{"formula": "W3Ag", "sg": "Pm-3m", "xc": "DFT-r2SCAN", "unit-cell parameter a [Å]": 3.989}
{"formula": "Al6Ge5", "sg": "R-3c", "xc": "DFT-PBEsol", "unit-cell parameter a [Å]": 11.43, "c-axis lattice parameter [Å]": 11.64}
{"formula": "VNi8", "sg": "I4/mmm", "xc": "DFT-r2SCAN", "unit-cell parameter a [Å]": 7.417, "c-axis lattice parameter [Å]": 3.479, "theoretical density [g/cm^3]": 9.031, "mean nearest-neighbour (NN) spacing [Å]": 2.457, "smallest interatomic separation [Å]": 2.451}
{"formula": "cubic perovskite BaMoO3", "case": "Si dopant on a Mo site, 1/8 substitution", "xc": "DFT-r2SCAN", "unit-cell parameter a [Å]": 4.009, "mean distance between the dopant and its 6 nearest neighbours [Å]": 1.861, "relative change in mean atomic volume [%]": -2.101}